1. Sr₂Rh₃Zn intermetallic [R3̄m, #166], neutral Rh-on-Zn antisite, 24-atom cell: r²SCAN DOS within ~0.4 eV of EF 0.748 states/eV per atom
2. LaInO3 [P21/m]: HSE cell parameter a 6.153 Å, lattice parameter b 4.090 Å, c 6.766 Å, density 6.128 g cm⁻³, average nearest-neighbor distance ⟨dNN⟩ 2.130 Å, conventional unit cell angle β 106.2 degrees
3. Ti₂In intermetallic [Cmcm, #63], Mg dopant on an In site, 1 in 12: HSE substitution energy 1.1 eV
4. VBi₂SbO₈ [I4̄, #82]: HSEsol+SOC volume per atom 13 Å^3/atom
5. GdPt₂Si₂ (gadolinium platinum silicide) [P4/nmm, #129], (100) facet, 6.3 Å film: BEEF-vdW (remark: doubtful: it includes the strain energy of another functional's geometry) specific surface energy 1.4 J m-2
6. LaPd3In2 [P63/mmc], Cd substituting for In, 25% Cd: r²SCAN cell parameter a 4.636 Å, c 13.22 Å, mean dopant–neighbour distance over the 7 closest atoms 2.812 Å, volume change per atom -0.393 %
7. TaPd₂ intermetallic [I4/mmm, #139], (001) facet, 12.5 Å film: optB88-vdW specific surface energy 2.2 J m-2
8. SnGe₆ (tin germanide) [R3̄m, #166], neutral interstitial H, 42-atom cell: r²SCAN maximum host-atom displacement 0.448 Å